Computed values

* amorphous In-Ga-Zn oxide (In:Ga:Zn = 1:3:2), In atom (neighbours O at 2.08, 2.17, 2.21, 2.23, 2.28 and 2.37 Å; nearest metal Zn at 3.11 Å; 6.29 Å from the defect) at an O vacancy holding one H (charge 0; as H on metal; the missing O was bonded to 3 Ga; nearest metals Ga at 1.9 Å, Ga at 1.9 Å, Ga at 2.5 Å, Ga at 3.3 Å and Ga at 3.3 Å): HSE06 on r²SCAN geometries (remark: a learned potential made the glass; this form is never the stable one in HSE06) s-orbital spin population in the atom's PAW sphere 0.002 electrons, p-projected spin density integrated over the atomic PAW sphere 0.000 electrons, d-projected spin population within the atomic PAW sphere 0.000 electrons
* gas-phase reaction ZnMe(tBu) → ZnHMe + Me2C=CH2: PBE0-D3(BJ) size of the imaginary frequency along the reaction coordinate at the transition state 875 cm⁻¹, interatomic distance between carbon and hydrogen in the transition state, for the bond that breaks 1.625 Å, interatomic distance between zinc and carbon in the transition state, for the bond that breaks 2.094 Å, Zn-H distance of the forming bond at the TS 1.674 Å
* gas-phase reaction Al(CH2CHCH2)(N(CH3)2)2 → Al(N(CH3)2)2 + CH2CHCH2: ωB97M-V//PBE0-D3(BJ) (remark: not checked against measurements) reaction enthalpy at 298 K 296.5 kJ mol⁻¹
* the reaction Ir(EtCp)(cod)* → Ir(cyclo[CCH2CH2CHCHCH2CH2CH])(EtCp)* + H* on Ir(111) precovered with 3.7 NH per nm², 1.61 nm² cell, cod: 1,5-cyclooctadiene: optB88-vdW//rev-vdW-DF2 (remark: the same calculation in rev-vdW-DF2 missed its lab check on clean surfaces' barriers; the search may have missed a lower arrangement of the layer; it binds differently on the clean surface) coverage-induced shift of the transition-state energy from its clean-surface value, both relative to the gas phase 0.29 eV
* monoclinic BaSb2 (No. 11), structure optimized with r2SCAN, axes chosen so that c > a > b: r2SCAN meta-GGA (remark: without dispersion, so weakly bound layers or chains may lie too far apart; its Fermi surface is small, so slight doping could change this greatly) ⟨v_F⟩ 3.41 ×10⁵ m/s
* periodic stack of TiO2 and SiO2 (110) layers sharing one rutile lattice, 2 and 2 cation planes in turn, stress-free, space group Pmma: r²SCAN+rVV10 (remark: not checked against measurements) effective coordination number of Si 5.9, maximum deviation of silicon from its ideal crystallographic position 0.11 Å, maximum deviation of oxygen from its ideal crystallographic position 0.21 Å
* c-In2O3, copper dopant on an indium site (Cu_In), q = +1, S = 3/2, 6-fold coordinated In site with a mean O–In distance of 2.18 Å, approximate C1 symmetry: DD-PBE0 on HSE06 geometries (remark: the ground state is unsure) total net spin on copper atoms 1.02 electrons, total net spin on indium atoms -0.03 electrons, total net spin on oxygen atoms 2.02 electrons
* hydrogen-terminated silicon (110) with one Si-H bond per top-layer atom, etch step (*Si)(*SiH)2SiH + HF(g) + H2O(g) → (*SiH)2SiHF + *SiH + H2O(g) (HF breaking the Si-Si back bond, with H2O as the proton's relay), supercell cross-section 1.25 nm²: RPBE//r²SCAN+rVV10 (remark: r2SCAN+rVV10 missed its lab check on barriers; a higher saddle may lie on the way; the saddle covers only part of the step) energy barrier from the adsorbed reactants to the transition state 2.10 eV, barrier height relative to the separated reactants 1.83 eV, backward barrier from the surface-bound products 2.18 eV
* alpha-Si3N4 (P31c), As on N's site, on the 6c site with 3 Si neighbours at a mean 1.73 Å: DD-RSH-CAM (remark: the carriers may be the host's own; a charge may not be stable) (4+/2+) level relative to the valence band maximum 0.54 eV, (4+/2+) level's depth below the conduction band minimum 6.71 eV
* HfO2(-111) (monoclinic, hydroxylated, terminal OH 2.3/nm², bridging OH 2.3/nm²), band of the bend of OH bonded to two Hf (the 2nd highest in wavenumber of 3 such; one mode per cell) at the reacting site after the step OH* + EtSH → SEt* + H2O, supercell cross-section 1.3 nm²: GGA-PBEsol (remark: not checked against measurements; the product may have lower forms; rough, from few k-points) per-cell infrared absorption intensity summed over x and y in the surface plane 140 km/mol
* gas-phase reaction SnCl(NMe2)3 → SnCl(NMe2)2 + NMe2: a collision-limit estimate on ωB97M-V//PBE0-D3(BJ) (remark: not checked against measurements; unsure, as CCSD(T) disagrees) log10 of the upper-bound first-order rate constant (s⁻¹) in the high-pressure limit at 200 °C -5.1, log10 of the upper-bound first-order rate constant (s⁻¹) in the high-pressure limit at 300 °C -0.6, log10 of the upper-bound first-order rate constant (s⁻¹) in the high-pressure limit at 400 °C 2.6
* a-InGaZnO (In:Ga:Zn = 3:1:2), O atom (bonded to 1 In and 2 Zn; 3.84 Å from the defect) at interstitial H (charge -1; as a hydroxyl; nearest metals Zn at 2.2 Å, In at 2.5 Å, In at 2.7 Å, Ga at 3.3 Å and Ga at 3.3 Å): LAK on r²SCAN geometries (remark: such values missed their lab check; a learned potential made the glass; the structure isn't a minimum in HSE06; it may ionize in a larger cell; metals trap two of the electrons, and in HSE06 such forms are almost never as stable as charge +1; includes a lasting rearrangement of the glass) ¹⁷O quadrupolar coupling constant C_Q 2.23 MHz
* wurtzite AlN with B on 4.17% of the cation sites, (0001) film at +3% biaxial strain, one quasi-random Al46B2N48 cell, uniform polarization reversal through the layered hexagonal structure: r2SCAN meta-GGA (remark: the same calculation in r2SCAN+rVV10 missed its lab check; real films switch at far lower fields) forward intrinsic coercive field (maximum-slope estimate from the switching path) 26.4 MV/cm, intrinsic coercive field for backward switching, from the steepest slope of the energy path 26.3 MV/cm
* rutile TiO2, (001) film strained 25% of the way to the lattice of RhO2, space group P42/mnm: GGA-PBEsol (remark: not checked against measurements) calculated bandgap 1.85 eV
* substitutional In on the Ge site in a freestanding puckered GeSe monolayer: HSE06 hybrid DFT (remark: such sites, shapes and spins missed their lab check) net spin magnetic moment (q = +1) 0.0 μB, nearest-neighbour In–Se distance in charge state +1 2.59 Å, Bader (QTAIM) charge of the In atom, q = +1 1.13 e, net spin magnetic moment (q = 0) 1 μB, nearest-neighbour In–Se distance in charge state 0 2.70 Å, Bader (QTAIM) charge of the In atom, q = 0 0.85 e
* Pca21-phase Hf0.5Zr0.5O2 with germanium on 6.25% of its cation sites and charge-uncompensated vacancies on 3.12% of its O sites, stress-free, Hf15Zr15Ge2O62 SQS supercell, one configuration: r²SCAN+rVV10 mean Born charge of germanium 2.90 e, mean Born charge of hafnium 5.24 e, mean Born charge of zirconium 5.34 e, mean Born charge of oxygen -2.65 e
* orthorhombic N2OSi2 (No. 36), phosphorus dopant on an oxygen site (P_O): G0W0 from r²SCAN + r²SCAN relaxation energies (remark: an unsure finite-size correction; the carriers may be the host's own; a charge may not be stable; the host's gap may be too narrow; not converged with the cell's size; not checked against measurements) (3+/2+) level relative to the valence band maximum 0.98 eV
* clean (110) facet of W, Mo(CO)6 adsorbed on a full inhibitor layer of benzotriazole (bound by benzotriazole → C6H5N3*; 2.0 per nm²), less one molecule per cell,, 1.48 nm² slab cell, gas phase at 10 Pa: transition-state theory on r²SCAN+rVV10 (remark: not checked against measurements; with estimated vibrations) lg θ_eq for molecular adsorption at 250 °C, with no reactions considered -9.7
* Ni2ZrAl (Fm-3m), r2SCAN structure: LAK + Boltzmann transport with a constant mean free path (remark: not checked against measurements; the lattice has imaginary phonons at 295 K in one or more functionals) [ρ(B) − ρ(0)]/ρ(0) (orbital, B ⊥ J, mean of three axes, Bλ = 100 T nm) 1.3 %, [ρ(B) − ρ(0)]/ρ(0) (orbital, B ⊥ J, mean of three axes, Bλ = 1000 T nm) 39 %, orbital LMR at B × MFP = 100 T nm (mean of three axes) 0.81 %, orbital LMR at B × MFP = 1000 T nm (mean of three axes) 12 %
* excess nitrogen atom in a-Ru50Ta50, in one cell, at the highest saddle of the easiest endless path, with nearby atoms Ru 2.02, Ta 2.03, Ru 2.06, Ta 2.12, Ta 2.21, Ta 2.57 Å away, without zero-point energy: RPBE on rescaled r²SCAN geometries (remark: not checked against measurements; for H in metallic glasses such barriers are mostly above the measured ones; a learned potential made the glass) energy barrier to permeation per permeating atom measured from gas-phase N2 0.34 eV, diffusion activation energy 1.68 eV
* a-HfO2/1L-MoS2 heterostructure, Hf atom (bonded to 6 O at 2.05 to 2.23 Å; 2.4 Å from the defect's centre; 5.5 Å into the amorphous HfO2 from the interface) at an O vacancy (charge +2; 6.1 Å into the amorphous HfO2 from the interface) in a stack: PBEsol ΔSCF on HSE06+D3(BJ) geometries (remark: atoms' shifts narrowly missed their lab check; one small model of the interface; includes a wider rearrangement of the stack; the frozen core made Hf's shifts 21% too large in test molecules) defect-induced shift in the Hf 4f binding energy of the same atom 0.69 eV, initial-state contribution to the Hf 4f core-level shift relative to the same atom without the defect 0.73 eV, Hf 4f ΔBE, final-state part (with defect minus without, same atom) -0.04 eV
* bare (111) surface of Cu2O, ordered monolayer of C6H6O (R-OH → RO* + H*, R = phenyl, H* on a surface anion): BEEF-vdW on rev-vdW-DF2 geometries (remark: not checked against measurements; a non-stoichiometric surface may be more stable; a small difference, which magnifies errors; at one density or more, not every molecule is bonded to the surface; at one density or more, protons moved, so the layer isn't quite the equation's product; at one density or more, includes a rearrangement of the surface) incremental reaction energy per added molecule (3.23 → 4.84 nm⁻², negative if exothermic) -0.4 eV
* amorphous indium-gallium oxide (1:1 In:Ga), O vacancy (charge +1; the missing O was bonded to 3 In; nearest metals In at 2.0 Å, In at 2.1 Å, In at 2.5 Å, Ga at 3.4 Å and In at 3.4 Å): HSE06 hybrid DFT (remark: not checked against measurements; a learned potential made the glass) energy with respect to the mean of the two adjacent charge states (positive means this state is never stable) 1.13 eV
* cubic rocksalt (B1) GaN with 8.33% indium substitution on the cation sublattice, stress-free, Ga44In4N48 SQS supercell, one configuration: r²SCAN+rVV10 Bader charge of Ga (average) 1.75 e, Bader charge of In (average) 1.75 e, Bader charge of N (average) -1.75 e